{"compound": "gaseous Si(GeH3)(OMe)3⁺", "system": "doublet, cation of: (germyl)trimethoxysilane", "method": "ωB97X-D3(BJ)", "Si-Ge internuclear distance [Å]": 2.624, "r(Si-O) (center to ligand) [Å]": 1.589, "angle subtended at Si by Ge and O [°]": 100, "O–Si–O interatomic angle [°]": 117}
{"compound": "a-Ta2O5 (4.7 OH/nm²)", "system": "reaction [C6H5N]H* + Ru(EtCp)2 → [C6H5N]Ru(EtCp)* + EtCpH (Ru(EtCp)2 = bis(ethylcyclopentadienyl)ruthenium) at a full inhibitor layer of aniline (bound by aniline + OH* → C6H6N* + H2O; 3.9 per nm²), simulation cell cross-section 1.27 nm²", "method": "r2SCAN+rVV10", "remark": "not checked against measurements; one patch of a glass that a learned potential made; the separated products may be too high; the slab has a lower form", "energy of the separated products relative to the separated reactants [eV]": 2.21}
{"compound": "splitting of the Si–O linkage of SiF3-OSi(NH2)3 (a molecular model of silicon oxynitride) by the OH⁻ anion in aqueous media", "system": "plus 3 explicit H2O, etchant conc. 1 M, proceeding associatively", "method": "B3LYP-D4/C-PCM", "remark": "this method missed its lab check", "Gibbs free energy rise ΔG (25 °C, between the two barrier-defining points of ωB97M-V) [kJ/mol]": 61.8}
{"compound": "amorphous InGaZnO4 of low density (5.24 g/cm³)", "system": "Zn atom (bonded to 4 O at 1.92 to 2.09 Å), defect-free, quenched sample 4", "method": "LAK on r2SCAN geometries", "remark": "such values missed their lab check; a learned potential made the glass", "⁶⁷Zn quadrupolar coupling constant C_Q [MHz]": 19.3}
{"compound": "gaseous Ta(NH2)5⁻", "system": "doublet, anion of: pentaamidotantalum", "method": "ωB97X-D3(BJ)", "net atomic charge of tantalum in the Hirshfeld scheme [e]": 0.49, "lowest net charge (Hirshfeld) on an individual amido ligand [e]": -0.32, "most positive Hirshfeld (stockholder) charge on any NH₂ ligand [e]": -0.26, "Hirshfeld atomic spin population of tantalum": 0.78, "lowest spin population on any coordinated NH2 group from Hirshfeld analysis": 0.01, "highest Hirshfeld spin population ρ_spin on a single NH₂ ligand": 0.06}
{"compound": "CH3C(CH2)NH2 on Cu(111)", "method": "r2SCAN+rVV10//rev-vdW-DF2", "remark": "the same calculation in rev-vdW-DF2 missed its lab check on binding energies", "harmonic Gibbs free energy of adsorption at 10 Pa and 200 °C [eV]": 0.16, "harmonic Gibbs free energy of adsorption at 10 Pa and 300 °C [eV]": 0.40, "harmonic Gibbs free energy of adsorption at 10 Pa and 400 °C [eV]": 0.65}
{"compound": "the reaction CNH* → NH* + C* on Mo(111)", "method": "harmonic transition-state theory on RPBE//rev-vdW-DF2", "log10 k_f(200 °C) in s⁻¹": 7.2, "log10 k_f(300 °C) in s⁻¹": 8.2, "log10 k_f(400 °C) in s⁻¹": 8.9, "log10(k_rev/s⁻¹) at 300 °C, per site at unit coverages": 5.0}
{"compound": "bare tetragonal W2N(001), of the β-Mo2N type", "system": "H2 adsorbed, at a gas pressure of 10 Pa, in a 1.46 nm² simulation cell", "method": "transition-state theory on rev-vdW-DF2//r2SCAN+rVV10", "remark": "not checked against measurements; its electronic state is in doubt; the adsorbed molecule has a nearly broken bond; the slab has a lower form", "log₁₀ of the equilibrium fractional surface coverage of the undissociated molecule at 250 °C, reactions excluded": -4.6}